DFT results

| Compound | Symmetry | System | Theory | Remark | Result |
|---|---|---|---|---|---|
| Rb3TlCu2Ti3Se8 | R-3m | - | r²SCAN | - | cell volume per atom 24.4 Å^3/atom |
| ErZrSbO5 | Pcca | - | r2SCAN+rVV10 | - | density ρ 7.26 g/cm^3; E_hull (compound itself excluded from the hull) 55 meV atom⁻¹ |
| Co3TiS5 | Cm | - | r2SCAN+rVV10 | - | magnetization M 0.11 Bohr magnetons per atom |
| SrYGaTe4 | P2/c | - | r²SCAN | - | cell volume per atom 35.5 Å^3/atom |
| Zr3Co | Cmcm | - | GGA-PBEsol | - | G-modulus 37 GPa; Young's modulus E 99 GPa |
| Li2In3Bi3 | R3m | - | r²SCAN | - | cell volume per atom 31.9 Å^3/atom |
| K2P | R-3m | - | r2SCAN+rVV10 | - | enthalpy of formation -0.41 eV per atom |
| breithauptite (NiSb) | P63/mmc | (20-21) surface, nonmagnetic calculation | r²SCAN | - | E_surf 0.89 J/m^2 |
| CoTi7N8 | Fm-3m | - | r²SCAN | the magnetic order is undecided | magnetization M 0.16 Bohr magnetons per atom |
| CoMnN2 | I-42d | j: 1.05, double counting: following, bands: r2scan, kelvin: 600 | r2SCAN+DMFT at 600 K with J = 1.05 eV, paramagnetic | - | DMFT gap in the paramagnetic phase 0.0 eV |
| keutschite (AgCu2AsS4) | - | (001) surface | r²SCAN | - | E_surf 0.37 J/m^2 |
| CaFe2(CO3)4 | R-3 | - | r2SCAN+U | - | largest atomic magnetic moment 3.94 μ_B; μ_0M_s 0.00 T; FM stabilisation energy against the most favourable competing order -12.1 meV per magnetic atom |
| ZrTa2N2 | R-3m | - | GGA-PBEsol | - | magnetization M 0.00 Bohr magnetons per atom |
| Fe7Co10SnGe2 | I4/mmm | - | r²SCAN | - | cell volume per atom 11.9 Å^3/atom |
| BaCe2O2N2 | R-3m | - | r²SCAN | - | magnetization M 0.00 Bohr magnetons per atom |
| Bi2Fe2O5(OH)2 | Cc | - | r2SCANh | - | largest atomic magnetic moment 3.93 μ_B; μ_0M_s 0.00 T; FM stabilisation energy against the most favourable competing order -113 meV per magnetic atom |
| Ge2SbTe2 | R-3m | - | vdW-DF3-opt2 | - | density ρ 6.13 g/cm^3; E_hull (compound itself excluded from the hull) 25 meV atom⁻¹; D(E_F) 0.12 per eV per atom |
| Th4Mn2Ni8Be3Si3As4N4 | I4/mmm | - | r²SCAN | - | density ρ 7.95 g/cm^3; E_hull (compound itself excluded from the hull) 203 meV atom⁻¹; cohesive energy (E_coh) 5.26 eV per atom; D(E_F) 0.30 per eV per atom |
| NbV5Hg2 | P-4m2 | - | r²SCAN | the magnetic order is undecided | magnetization M 0.17 Bohr magnetons per atom |
| HfTi2Co4Sn2Sb | Imm2 | - | GGA-PBEsol | - | enthalpy of formation -0.48 eV per atom |
| SnNbO3 | R3m | - | r2SCAN+rVV10 | - | density ρ 6.37 g/cm^3; E_hull (compound itself excluded from the hull) 265 meV atom⁻¹; cohesive energy (E_coh) 5.87 eV per atom; D(E_F) 0.34 per eV per atom |
| MoSbS4 | P1 | - | r2SCAN+rVV10 | - | enthalpy of formation -0.58 eV per atom |
| Fe3Ir5B2 | P4/mbm | - | r²SCAN | - | largest atomic magnetic moment 3.51 μ_B; μ_0M_s 1.17 T; magnitude of the spin polarization at the Fermi level 15 %; FM stabilisation energy against the most favourable competing order 23 meV per magnetic atom |
| K6Os3Nb3O12(BO3)4 | C2/m | - | HSE | - | calculated band gap 1.89 eV |
| CuSiO | C2 | - | r²SCAN | - | cell volume per atom 12.8 Å^3/atom |
| MnSc2HfSe6 | P-31m | - | r2SCAN+rVV10 | - | magnetization M 0.00 Bohr magnetons per atom |
| YAlSiO5 | P21/c | - | r²SCAN | - | magnetization M 0.00 Bohr magnetons per atom |
| Na2RuSbO6 | R-3 | - | r²SCAN | - | bulk modulus K 87 GPa |
| Sr2NiO4 | R32 | - | r2SCAN+U | - | magnetization M 0.00 Bohr magnetons per atom |
| BeTiN2 | P3m1 | - | r²SCAN | - | cell volume per atom 8.8 Å^3/atom |
| Cu2NbO4F | P21/c | - | r2SCAN+U+rVV10 | - | enthalpy of formation -1.96 eV per atom |
| Al2Mo2O7 | P-1 | - | r²SCAN | - | enthalpy of formation -2.58 eV per atom |